Computed values

- Pb₂Al₂Te₅ (P3̄m1): r2SCAN+rVV10 mass per unit volume 6.04 g/cm3, cohesive energy of the solid 3.34 eV/atom
- SrZrV2O8 (C2/m): r2SCAN+rVV10 mass per unit volume 3.75 g/cm3, formation energy ΔEcp relative to the most competing phases 20 meV per atom, cohesive energy of the solid 6.46 eV/atom
- LiCu2VS4 (P-42m): DFT (PBEsol) mass per unit volume 3.27 g/cm3
- BaHg₂In₆ (P4/mmm): r2SCAN+rVV10 mass per unit volume 8.29 g/cm3, formation energy ΔEcp relative to the most competing phases 65 meV per atom, cohesive energy of the solid 2.41 eV/atom, DOS at EF 0.50 per eV per atom
- CaSnI₄ (P2₁/m): r2SCAN+rVV10 mass per unit volume 4.55 g/cm3, formation energy ΔEcp relative to the most competing phases 1 meV per atom, cohesive energy of the solid 3.10 eV/atom
- Ca₂CdAs₂ (Cmc2₁): r2SCAN meta-GGA mass per unit volume 4.46 g/cm3, formation energy ΔEcp relative to the most competing phases -54 meV per atom, cohesive energy of the solid 3.32 eV/atom
- ScCuSi (Pnma): DFT (PBE) mass per unit volume 4.80 g/cm3, formation energy ΔEcp relative to the most competing phases 8 meV per atom, cohesive energy of the solid 4.73 eV/atom, DOS at EF 0.34 per eV per atom [experiment: density 4.81 g/cm³ (TiNiSi type, X-ray density, X-ray diffraction)]
- Na3GaF6 (C2/m): r2SCAN+U mass per unit volume 3.40 g/cm3